Computed values

[Boltzmann transport at a constant relaxation time (r2SCAN's bands fitted to HSE06's, with spin-orbit coupling)] BiTeI (No. 62), temperature: 600, bands: hse06, doping: 20: CRTA Seebeck coefficient α at a p-type carrier density of 10²⁰ cm⁻³ and 600 K = 266 uV/K, inertial (conductivity) effective mass at 600 K with 10²⁰ holes/cm³ = 1.52 m_e, Fermi surface complexity factor at 600 K for a hole concentration of 10²⁰ cm⁻³ = 1.3, power factor S²σ at optimal hole doping at 600 K for a relaxation time of 10 fs = 17.7 μW/(cm K²), peak thermoelectric power factor (PF) for holes along the most favourable axis at 600 K with a constant relaxation time of 10 fs = 35.6 μW/(cm K²), p-type power factor anisotropy at 600 K (best-axis peak over worst-axis value at the same doping) = 4.9
[Boltzmann transport at a constant relaxation time (r2SCAN's bands fitted to HSE06's, with spin-orbit coupling)] Y2GeCl2 (R-3m), temperature: 600, bands: hse06, doping: 20: CRTA Seebeck coefficient α at a p-type carrier density of 10²⁰ cm⁻³ and 600 K = 252 uV/K, inertial (conductivity) effective mass at 600 K with 10²⁰ holes/cm³ = 1.18 m_e, Fermi surface complexity factor at 600 K for a hole concentration of 10²⁰ cm⁻³ = 1.6, power factor S²σ at optimal hole doping at 600 K for a relaxation time of 10 fs = 23.0 μW/(cm K²), peak thermoelectric power factor (PF) for holes along the most favourable axis at 600 K with a constant relaxation time of 10 fs = 34.6 μW/(cm K²), p-type power factor anisotropy at 600 K (best-axis peak over worst-axis value at the same doping) = 673.1
[Boltzmann transport at a constant relaxation time (r2SCAN's bands fitted to HSE06's, with spin-orbit coupling)] NaH (Fm-3m), temperature: 600, bands: hse06, doping: 20: CRTA Seebeck coefficient α at a p-type carrier density of 10²⁰ cm⁻³ and 600 K = 432 uV/K, inertial (conductivity) effective mass at 600 K with 10²⁰ holes/cm³ = 1.47 m_e, Fermi surface complexity factor at 600 K for a hole concentration of 10²⁰ cm⁻³ = 9.7, power factor S²σ at optimal hole doping at 600 K for a relaxation time of 10 fs = 108.1 μW/(cm K²), peak thermoelectric power factor (PF) for holes along the most favourable axis at 600 K with a constant relaxation time of 10 fs = 108.1 μW/(cm K²), p-type power factor anisotropy at 600 K (best-axis peak over worst-axis value at the same doping) = 1.0
[Boltzmann transport at a constant relaxation time (r2SCAN's bands fitted to HSE06's, with spin-orbit coupling)] Ca2PdH4 (I4/mmm), temperature: 600, bands: hse06, doping: 20: CRTA Seebeck coefficient α at a p-type carrier density of 10²⁰ cm⁻³ and 600 K = 212 uV/K, inertial (conductivity) effective mass at 600 K with 10²⁰ holes/cm³ = 0.80 m_e, Fermi surface complexity factor at 600 K for a hole concentration of 10²⁰ cm⁻³ = 1.7, power factor S²σ at optimal hole doping at 600 K for a relaxation time of 10 fs = 16.6 μW/(cm K²), peak thermoelectric power factor (PF) for holes along the most favourable axis at 600 K with a constant relaxation time of 10 fs = 25.0 μW/(cm K²), p-type power factor anisotropy at 600 K (best-axis peak over worst-axis value at the same doping) = 842.0
[Boltzmann transport at a constant relaxation time (r2SCAN's bands fitted to HSE06's, with spin-orbit coupling)] Li4SrN2 (I41/amd), temperature: 600, bands: hse06, doping: 20: CRTA Seebeck coefficient α at a p-type carrier density of 10²⁰ cm⁻³ and 600 K = 369 uV/K, inertial (conductivity) effective mass at 600 K with 10²⁰ holes/cm³ = 5.62 m_e, Fermi surface complexity factor at 600 K for a hole concentration of 10²⁰ cm⁻³ = 0.6, power factor S²σ at optimal hole doping at 600 K for a relaxation time of 10 fs = 14.2 μW/(cm K²), peak thermoelectric power factor (PF) for holes along the most favourable axis at 600 K with a constant relaxation time of 10 fs = 18.9 μW/(cm K²), p-type power factor anisotropy at 600 K (best-axis peak over worst-axis value at the same doping) = 2.9
[Boltzmann transport at a constant relaxation time (r2SCAN's bands fitted to HSE06's, with spin-orbit coupling)] Cu3Na2KSb2 (No. 166), temperature: 600, bands: hse06, doping: 20: CRTA Seebeck coefficient α at a p-type carrier density of 10²⁰ cm⁻³ and 600 K = 127 uV/K, inertial (conductivity) effective mass at 600 K with 10²⁰ holes/cm³ = 0.62 m_e, Fermi surface complexity factor at 600 K for a hole concentration of 10²⁰ cm⁻³ = 0.8, power factor S²σ at optimal hole doping at 600 K for a relaxation time of 10 fs = 8.4 μW/(cm K²), peak thermoelectric power factor (PF) for holes along the most favourable axis at 600 K with a constant relaxation time of 10 fs = 23.6 μW/(cm K²), p-type power factor anisotropy at 600 K (best-axis peak over worst-axis value at the same doping) = 1.8
[Boltzmann transport at a constant relaxation time (r2SCAN's bands fitted to HSE06's, with spin-orbit coupling)] PbTe (No. 194), temperature: 600, bands: hse06, doping: 20: CRTA Seebeck coefficient α at a p-type carrier density of 10²⁰ cm⁻³ and 600 K = 195 uV/K, inertial (conductivity) effective mass at 600 K with 10²⁰ holes/cm³ = 0.48 m_e, Fermi surface complexity factor at 600 K for a hole concentration of 10²⁰ cm⁻³ = 3.7, power factor S²σ at optimal hole doping at 600 K for a relaxation time of 10 fs = 30.7 μW/(cm K²), peak thermoelectric power factor (PF) for holes along the most favourable axis at 600 K with a constant relaxation time of 10 fs = 43.6 μW/(cm K²), p-type power factor anisotropy at 600 K (best-axis peak over worst-axis value at the same doping) = 1.8
[Boltzmann transport at a constant relaxation time (r2SCAN's bands fitted to HSE06's, with spin-orbit coupling)] BaLi4Sb2 (No. 194), temperature: 600, bands: hse06, doping: 20: CRTA Seebeck coefficient α at a p-type carrier density of 10²⁰ cm⁻³ and 600 K = 168 uV/K, inertial (conductivity) effective mass at 600 K with 10²⁰ holes/cm³ = 0.70 m_e, Fermi surface complexity factor at 600 K for a hole concentration of 10²⁰ cm⁻³ = 1.2, power factor S²σ at optimal hole doping at 600 K for a relaxation time of 10 fs = 15.6 μW/(cm K²), peak thermoelectric power factor (PF) for holes along the most favourable axis at 600 K with a constant relaxation time of 10 fs = 17.6 μW/(cm K²), p-type power factor anisotropy at 600 K (best-axis peak over worst-axis value at the same doping) = 1.5